DFT results

Formula	Symmetry	Method	Remark	Result	observed
Ba3PN	P63/mmc, no. 194	r²SCAN+rVV10	has imaginary modes; without LO-TO splitting	highest phonon wavenumber at q = 0 (without LO–TO splitting) 481 1/cm	-
Ca3In2Si3O12 garnet	-	DFT (r2SCAN)	-	electronic dielectric constant 3.23; ε0 − ε∞ 6.32; optical index n 1.80; optical birefringence 0.000; below-bandgap Fresnel reflectance 0.081; electronic part of the polarisability (αel) 23.9 Å³ per formula unit	refractive index 1.775 (at 589 nm)
CaNb2O6	C2/m, no. 12	DFT (r2SCAN)	-	single-axis rms displacement u_rms (Ca, 298 K) 0.093 angstrom; single-axis rms displacement u_rms (Nb, 298 K) 0.065 angstrom; single-axis rms displacement u_rms (O, 298 K) 0.092 angstrom	-
WMo2Se2S4	P3m1, no. 156	DFT (r2SCAN)	-	ordinary refractive index 3.789; nc 2.304	-